Calculated properties

With r2SCAN+rVV10, we obtain for a surface Hf atom (bonded to 6 O and H, and to C of the adsorbate; 1.8 Å below the adsorbate-free surface's top heavy atom) beside intact adsorbed AlHMe2 on (-111)-oriented monoclinic HfO2 after surface hydroxylation (2.3 × 10¹⁴ terminal and 2.3 × 10¹⁴ bridging OH groups/cm²) (adsorbed at an areal density of 0.76/nm²) (remark: a bond of the surface opens) a minimum Hf–O bond length of 2.05 angstrom, a longest Hf-O bond distance of 2.27 angstrom, a bond length d(Hf-H) of 2.32 angstrom and a surface–adsorbate Hf–C bond length of 2.60 angstrom. Calculations on the band of the rock of CH3 bonded to Si (mixed with the rock of CH3 bonded to Ru and Si; one mode per cell) at the reacting site before the step Cl* + SiMe3* → SiMe3Cl (earlier: SiMe3Cl dissociates at its bond to Cl) on bare ruthenium (0001) substrate (lateral cell size 1.0 nm²) with r2SCAN+rVV10 (remark: not checked against measurements) yield an infrared intensity I⊥ (per cell, field perpendicular to the surface plane) of 0.2 km/mol. Calculations on the reaction Mo((CH3)3CN)2Cl* + Al(CH3)3Cl* → Mo((CH3)3CN)2(CH3)Cl* + Al(CH3)2Cl* on Mo(110) with r2SCAN+rVV10//rev-vdW-DF2 (remark: the same calculation in rev-vdW-DF2 missed its lab check; a pose with a barely broken bond is lower; the path may rise further; a lower minimum lies just before the saddle; only an estimate, as no saddle converged; further bonds break past the saddle) yield an activation energy Ea (reference: reactants adsorbed separately) of 0.35 eV. Calculations on a complex of Li incorporated on the Al sublattice and Ca incorporated on the Al sublattice in wurtzite AlN (space group #186) (charge -2, spin 1/2, about Cs symmetry, nucleus: Al with 4 N at 1.88 to 1.91 Å, 3.21 Å from the atom with the most spin) with DD-PBE0 on HSE06 geometries (remark: the isotropic part lacks core polarization) yield a ²⁷Al Fermi contact coupling A_iso of 1.07 MHz and a b(²⁷Al) = (A∥ − A_iso)/2 of 0.63 MHz. With r2SCAN on r2SCAN+rVV10 geometries, we obtain for a C atom (in a molecule with no bond to the surface; bonded to 3 H and C; one of 4 alike) of intact adsorbed SiH3(NiPr2) on bare Ir(111) (coverage 0.98 per nm²) (remark: at best metastable, as a reacted form is lower) a C Bader charge (ground state) of -0.06 e, a net Bader charge of the core-ionized carbon atom, core-hole charge included of -1.11 e, an increase in the adsorbate's Bader electron population with the core hole (an overestimate of the charge transfer) of 0.30 and a spread of initial-state C 1s binding-energy shifts over like sites (maximum minus minimum) of 0.15 eV. Calculations on N on O's site next to Y on Ge's site in alpha-quartz GeO2 (space group P3121) (in its lowest form at each charge) with DFT-HSE06 (remark: the pair may not be bound; not checked against measurements) yield a P_min (q = -2, EF at VBM), lowest principal value of the elastic dipole tensor Pij (P > 0 for expansion) of -2.5 eV, a middle of the three eigenvalues of the elastic dipole P, charge state q = -2, Fermi level pinned at the VBM, P > 0 for expansion of 4.9 eV and a largest principal elastic dipole component, q = -2, Fermi level referenced to and set at the VBM (positive sign for lattice dilation) of 7.5 eV. Calculations on solid Ru(C20H28) (C20H28 has SMILES CC(C)(C)C([c-]1cccc1)C([c-]1cccc1)C(C)(C)C) (molecular solid, Pbca (No. 61), 8 formula units per unit cell) with rev-vdW-DF2 yield a density ρ of 1.519 g/cm^3, a shortest lattice parameter of 8.595 angstrom, a second-smallest lattice parameter, median(a, b, c) of 15.286 angstrom and a maximum cell length of 24.597 angstrom. With DFT-HSE06, we obtain for Mo incorporated on the Ga sublattice in wurtzite GaN (charge +2, spin 1/2, about Cs symmetry, nucleus: Ga with 4 N at 1.91 to 2.02 Å, 3.25 Å from the atom with the most spin, mean of 2 alike) (remark: the isotropic part lacks core polarization) a ⁶⁹Ga principal hyperfine coupling constant (smallest in magnitude) of 55.1 MHz, a ⁶⁹Ga A-tensor eigenvalue of intermediate magnitude of 55.4 MHz and a ⁶⁹Ga A-tensor eigenvalue of largest magnitude of 69.1 MHz. With r2SCAN-D4/SMD//B3LYP-D4, we obtain for the aqueous cleavage of the Si-Si bond of Si(OH)3-Si(SiH3)3 (a cluster model of silicon) by F⁻ (3 further explicit waters, etchant at 1 mol/L, associative path) (remark: this method missed its lab check; the change with temperature is unreliable) a decadic logarithm of the Eyring–Polanyi rate per bond in s⁻¹ at 80 °C with etchant at 1 mol dm⁻³ of 5.3. Calculations on the Σ5 (210)[001] symmetric tilt grain boundary in CsCl-type NiAl (pulled along its normal at 0 K with the lateral lattice held, 88-site bicrystal 5.7 Å across at its narrowest with boundaries 14 Å apart, 450 eV cutoff, strain counted from the clean bicrystal's length) with DFT-r2SCAN yield a distance between the Al-Ni neighbours that the load stretches most (at the highest stress) of 3.47 Å, a radius of the biggest void at the stress peak, to the nearest nucleus of 2.2 angstrom and a largest in-plane relative displacement of adjacent atoms at the maximum stress of 0.4 angstrom. Calculations on a complex of Mg incorporated on the Si sublattice and B incorporated on the Si sublattice in 4H-CSi (4H polytype, charge -2, spin 1/2, on the quasi-cubic site of Si and the quasi-cubic site of Si, about C1 symmetry, nucleus: C with 1 B at 1.67 Å, 2 Si at 1.87 to 1.88 Å and 1 Mg at 2.20 Å, with the most spin) with DFT-HSE06 yield a carbon-13 contact hyperfine coupling of 58.2 MHz, a b(¹³C) (where A∥ = a + 2b) of 54.8 MHz, a Voronoi spin population of the atom of 0.584 electrons, a Ns↑ − Ns↓ in the atom's PAW sphere of 0.019 electrons and a site-projected net spin of p character (PAW sphere) of 0.308 electrons. Calculations on the O atom (of those within 4 Å) whose 1s level changes most at an O vacancy (charge 0) in amorphous oxide with a metal composition of In:Ga:Zn = 4:1:1 with r2SCAN with half a core hole (remark: such values missed their lab check; a learned potential made the glass; some sites may ionize in a larger cell; some sites aren't minima in HSE06; some sites include a lasting rearrangement of the glass) yield a variability (1 SD) of the shift in the intensity-weighted mean energy of the O K-edge absorption across 25 sites of 0.18 eV, a first-moment (centroid) shift ΔE of the O K-edge absorption versus the same atom in the defect-free host, mean for the 4 sites coordinated to 2 In and 1 Ga of -0.29 eV, a first-moment (centroid) shift ΔE of the O K-edge absorption versus the same atom in the defect-free host, mean for the 3 sites coordinated to 2 In and 1 Zn of -0.05 eV, a shift of the O K-edge absorption centroid relative to the same atom without the defect, mean over the 3 sites bonded to 3 In of -0.26 eV, a first-moment (centroid) shift ΔE of the O K-edge absorption versus the same atom in the defect-free host, mean for the 3 sites coordinated to 3 In and 1 Zn of -0.13 eV and a shift of the O K-edge absorption centroid relative to the same atom without the defect, mean over the 6 sites bonded to 4 In of -0.32 eV. With r2SCAN ΔSCF, we obtain for a Zn atom (neighbours O at 1.95, 1.98, 1.99 and 2.07 Å; nearest metal Zn at 2.81 Å; 2.43 Å from the defect) at interstitial H (charge +1; as a hydroxyl; nearest metals Zn at 2.4 Å, Zn at 2.4 Å, Zn at 2.6 Å, In at 2.6 Å and In at 2.9 Å) in In-Zn-O in the amorphous phase (In:Zn at. ratio 1:3) (remark: not checked against measurements; a learned potential made the glass; without the cell's charged background, about 0.2 eV higher per unit of positive charge) a ΔEB(Zn 2p) with respect to the pristine-film Zn average of 0.03 eV. With PBEsol (partly with r2SCAN force constants) + T-matrix and Boltzmann transport, we obtain for Cr on Zn's site in wurtzite ZnO (space group P63mc) (charge +2, 2 unpaired electrons, no free-carrier scattering, 1e20 defects/cm³, averaged over directions) (remark: the same calculation in r2SCAN missed its lab check on dopants that give free carriers; the defect's scattering is probably a little low; leaves out scattering by the defect's spin or reorientation) a relative decrease in lattice thermal conductivity κL at 300 K of 23 % and an increase in inverse thermal conductivity at 300 K of 6.6 m K/kW. With RPBE//rev-vdW-DF2, we obtain for SiH3CH3(ads) → CH3(ads) + SiH3(ads) on Si-terminated MoSi2(112) (tetragonal phase) precovered with 12.1×10¹⁴ O atoms/cm² (simulation cell of 1.24 nm² in the surface plane) (remark: the surface itself rearranges; the layer has a lower arrangement that the search missed; may include a further rebuilding of the surface; only an estimate, as no saddle converged) an activation barrier relative to the adsorbed reactant of 1.79 eV. Calculations on a regular Zn-O bond near the interface of amorphous Al2O3 on amorphous In3GaZn2O8 (0.6 Å into the amorphous In3GaZn2O8 from interface 2, total charge 0, reaction: Zn-O + H2 → Zn-H + H-O) with DFT-HSE06 (remark: one path at one site in one model; may include a change elsewhere in the stack; the top is that of the reactants' approach, before the bond breaks; the reactants have a lower arrangement; not checked against measurements) yield an Ea,fwd of 0.19 eV. With LAK ΔSCF on r2SCAN geometries, we obtain for an O atom (neighbours Ga at 1.84 Å (which has 4 O), In at 2.07 Å (5 O), In at 2.24 Å (6 O)) in In-Ga-O in the amorphous phase (In:Ga at. ratio 1:1) (no defects, quench #6) (remark: not checked against measurements; a learned potential made the glass) a ΔEB(O 1s) with respect to the pristine-film O average of 0.02 eV. Calculations on N_O with added F near the a-HfO2/a-In2O3 interface (d_int = 5.5 Å (in a-In2O3, from interface #1)) with DFT-HSE06 (remark: one site in one model; includes a wider rearrangement of the stack; a lower state of another sort isn't counted; an unsure charge correction; not checked against measurements) yield a F binding energy relative to interstitial F 5.8 Å into a-In2O3, positive if bound, EF at the CBM of a-In2O3 of 0.37 eV. With r2SCAN ΔSCF on r2SCAN+rVV10 geometries, we obtain for a C atom (bonded to H and 2 C; one of 5 alike) of intact adsorbed aniline on dimerized (100) surface of Si0.5Ge0.5 with (2×1) periodicity and one chlorine atom adsorbed on each dimer atom (adsorbed at an areal density of 0.82/nm²) (remark: not checked against measurements; one random arrangement of the alloy) a C 1s XPS binding-energy shift w.r.t. C bonded to H and 2 C in gas-phase benzenamine, averaged over 5 such atoms of 0.41 eV, an initial-state part of the C 1s shift (relative to C bonded to H and 2 C in gaseous aniline, a mean over 5 such atoms) of 1.62 eV and a final-state (screening) part of the C 1s shift (relative to C bonded to H and 2 C in gaseous aniline, a mean over 5 such atoms) of -1.21 eV. With r2SCAN+rVV10, we obtain for tetragonal (P42/nmc) Hf0.5Zr0.5O2 with Al on 6.25% of the cation sites and F on 3.12% of the anion sites (stress-free, one quasi-random Hf15Zr15Al2O62F2 cell) a V/N_cation of 33.18 Å³. With LAK on r2SCAN geometries, we obtain for a Zn atom (bonded to 4 O; 3.78 Å from the defect) at interstitial H (charge -1; as H on metal; nearest metals Zn at 1.7 Å, Zn at 1.8 Å, Ga at 3.0 Å, Ga at 3.1 Å and Ga at 3.1 Å) in Ga-Zn-O in the amorphous phase (Ga:Zn at. ratio 1:1) (remark: such values missed their lab check; a learned potential made the glass; usually not the lowest form at this charge) a ⁶⁷Zn NQCC (C_Q) of 34.2 MHz. With r2SCAN+rVV10//rev-vdW-DF2, we obtain for SiHI2(a) → SiI2(a) + H(a) on Si-terminated Mo3Si(110) predosed to a coverage of 14.8 F atoms/nm² (simulation cell of 1.35 nm² in the surface plane) (remark: the same calculation in rev-vdW-DF2 missed its lab check on clean surfaces' barriers; the surface itself rearranges; the layer rearranges into a lower form than its reference; the layer has a lower arrangement that the search missed; the layer rearranges into a higher form than its reference, and a lower one may exist; may include a further rebuilding of the surface) an activation barrier for the back reaction starting from separately adsorbed products of 0.69 eV. Calculations on the transition state of the gas-phase ligand exchange MoF5 + BCl3 → MoClF4 + BCl2F (doublet path) with ωB97X-D3(BJ) yield a r_Mo–F (breaking bond) of 1.93 angstrom, a MBO(Mo–F) for the breaking bond of 0.68, a r_B–Cl (breaking bond) of 1.83 angstrom, a MBO(B–Cl) for the breaking bond of 0.97, a Mo···Cl separation in the nascent bond of 2.64 angstrom and a Mayer bond order of the developing molybdenum–chlorine bond of 0.46. Calculations on an O atom (bonded to 1 In and 2 Ga; 3.43 Å from the defect) at an O vacancy with one H 2.6 Å away (charge -1; as H on metal; the missing O was bonded to 1 In and 2 Ga; the metals nearest to the vacant site are Ga at 1.4 Å, In at 1.9 Å, Ga at 2.1 Å, Zn at 3.1 Å and Ga at 3.4 Å) in amorphous In-Ga-Zn oxide (In:Ga:Zn = 1:4:1) with HSE06 on r2SCAN geometries (remark: such values missed their lab check; a learned potential made the glass; metals trap two of the electrons, and in HSE06 such forms are almost never as stable as charge +1) yield a ¹⁷O NMR quadrupolar coupling parameter C_Q of 5.53 MHz. Calculations on adsorbed CF on TMS-capped α-cristobalite SiO2(101), 2.4 O-TMS/nm² and 2.4 OH/nm² (associative (non-dissociative) adsorption at 0.61 nm⁻²) with r2SCAN+rVV10 (remark: distant slab atoms move, so it may depend on the cell's size; one of several forms of this termination; at best metastable, as a reacted form is lower in r2SCAN+rVV10) yield a net Bader charge of the adsorbate of 0.00 e, a ΔE_vac on adsorption of -0.06 eV and an absolute value of the Hirshfeld magnetic moment on the adsorbate of 0.91 μ_B. Calculations on a near-interface V_O–S complex for SiO2 on polar-face 4H-SiC (depth 0.7 Å in a-SiO2 from interface 2, on C-face 4H-SiC (000-1)) with DFT-HSE06 (remark: one site in one model) yield a net spin moment of the cell at charge -1 of 1 μ_B, a shortest interatomic distance from the S atom to a bonded neighbour, Si, charge state -1 of 2.039 angstrom, an intrinsic atomic orbital charge, S atom, q = -1 of -0.46 e and a Hirshfeld spin on the main spin-bearing atom, C, q = -1 of 0.34 μ_B. Calculations on an Al atom (bonded to 2 C and Cl, and to N of the surface) of intact adsorbed AlMe2Cl on TiN(111) slab capped by a complete layer of NH in place of the next N plane (adsorbed at an areal density of 1.08/nm²) with RPBE ΔSCF on r2SCAN+rVV10 geometries (remark: its lab check passed, but had no case like this; an idealized termination; its calibration, in a metal, may not carry over; a bond of the surface opens) yield a binding energy of the Al 2p3/2 photoemission line (zero at the Fermi level, calibrated using one measured line) of 72.99 eV. With harmonic transition-state theory on RPBE//rev-vdW-DF2, we obtain for N2* → 2 N* on NH-precovered Rh(211) (9.4 NH/nm²) (simulation cell of 1.07 nm² in the surface plane) (remark: the barrier may be too high, as the path starts above the reactants' lowest state; the layer rearranges into a higher form than its reference, and a lower one may exist) a decadic logarithm of the reactive sticking coefficient at 300 °C in the absence of blocking by the layer of -34.5. Calculations on the reaction SiH2Cl2* → SiHCl2* + H* on Si-terminated TaSi2(10-12) precovered with 6.5 I per nm² (1.53 nm² cell) with optB88-vdW//rev-vdW-DF2 (remark: the same calculation in rev-vdW-DF2 missed its lab check on clean surfaces' barriers; the barrier may be too high, as the path starts above the reactants' lowest state; the layer rearranges into a higher form than its reference, and a lower one may exist; the search may have missed a lower arrangement of the layer; it binds differently on the clean surface) yield a transition-state destabilisation relative to the clean surface, both energies referenced to the gas (positive = less stable) of 3.09 eV. With ωB97M-V/SMD//B3LYP-D4 with 12 explicit outer waters, we obtain for the dication [Fe(C5H11NO2S)(OH)(H2O)4]²⁺ in water (octahedral, sextet, ligand bound by 1 carboxyl O, protonated at amine N; ligand, in any protonation state: L-methioninate) a combined IAO charge of all outer-sphere H2O molecules of 0.55 e. Calculations on the surface reaction CH3C(C)O_ads → CH3CO_ads + C_ads over Pt(111) with r2SCAN+rVV10//rev-vdW-DF2 (remark: the same calculation in rev-vdW-DF2 missed its lab check) yield an activation barrier relative to the adsorbed reactant of 0.97 eV. With binary-encounter-Bethe (BEB) theory on G0W0 levels//ωB97X-D3(BJ), we obtain for gaseous BH3(NMe3) (name: trihydrido(trimethylamine)boron) (remark: this method missed its lab check) a maximum total electron-impact ionization cross section of 14.6 Å².